DFT results

tetragonal BiOCl by r²SCAN+rVV10 → electrons per atom (filled shells, Bi 6s) 1.8, band centre from the valence band top (filled shells, Bi 6s) -8.13 eV, electrons per atom (filled shells, Bi 6p) 1.3, band centre from the valence band top (filled shells, Bi 6p) -3.33 eV, electrons per atom (filled shells, O 2p) 5.0, band centre from the valence band top (filled shells, O 2p) -2.52 eV
AgAuZn (Cm) by r²SCAN → mean Bader basin volume (Ag) 16.3 Å³, mean Bader basin volume (Au) 20.0 Å³, mean Bader basin volume (Zn) 12.4 Å³